Computed values

TbCo2B2 (No. 139)
functional: DFT-r2SCAN
mean Bader charge (Tb): 1.66 e
mean Bader charge (Co): -0.21 e
mean Bader charge (B): -0.62 e

WFe5Al2 (I4/mmm)
functional: DFT-r2SCAN
field gradient Vzz (W): -2.66 ×10²¹ V/m²
field gradient's asymmetry (W): 0.13
field gradient Vzz (Al): -0.91 ×10²¹ V/m²
field gradient's asymmetry (Al): 0.06
quadrupole coupling size (Al): 3.21 MHz
highest NQR line (Al): 0.963 MHz

La4Cu2Ag5 (No. 10)
functional: DFT-r2SCAN
field gradient Vzz (Cu): 4.95 ×10²¹ V/m²
field gradient's asymmetry (Cu): 0.40
quadrupole coupling size (Cu): 26.3 MHz
highest NQR line (Cu): 13.5 MHz

CuAuTe2Se2 (P2/c)
functional: DFT-r2SCAN
states at the Fermi level: 0.032 per eV per atom